Calculated properties

Calculations on tetragonal PtNb2 (#140) with PET-OMat-S (machine-learned potential) yield a shear modulus (VRH average) of 66.25 GPa, a VRH-averaged elastic modulus E of 179.5 GPa, an elastic stiffness c11 of 299.0 GPa, an elastic stiffness c12 of 197.5 GPa, an elastic stiffness c13 of 108.2 GPa and an elastic stiffness c33 of 426.4 GPa.
With PBEsol, we obtain for orthorhombic InTiHf3 (#44) an average DOS within approximately ±0.2 eV of the Fermi level of 1.089 states/eV per atom, a shear modulus (VRH average) of 44.90 GPa, a VRH-averaged elastic modulus E of 118.9 GPa, a ν (Hill average) of 0.324, an aggregate compressional wave velocity V_P of 3.903 km s⁻¹ and a transverse elastic wave velocity in the polycrystal of 1.993 km s⁻¹.
With HSE06, we obtain for tetragonal Ni2IrRuSi8 (#123) a lowest optical-branch frequency at the BZ center (negative for an imaginary mode) of 119.2 cm^-1.
Calculations on cubic MgCa (#221) (keeping the CaZn lattice) with r²SCAN (remark: without LO-TO splitting) yield a highest Γ-point phonon frequency of 281 cm^-1.
Calculations on tetragonal Ag2Zr (#139) (keeping the YAg2 lattice) with optB88-vdW yield a lowest optical-branch frequency at the BZ center (negative for an imaginary mode) of 94.04 cm^-1.
With PBEsol, we obtain for rhombohedral Al4PAs3 (#160) (P = 2 GPa) (remark: without LO-TO splitting) a highest Γ-point phonon frequency of 444 cm^-1.
Calculations on tetragonal Ga4SiGeS2 (#82) with PBEsol (remark: doubtful) yield a static dielectric constant of 16.6.
With GAM, we obtain for rhombohedral Li2CsAsBr6 (#148) an average ε_∞ of 3.428, a long-wavelength index of refraction (isotropic average) of 1.851 and an optical anisotropy Δn (n_e − n_o) of -0.222.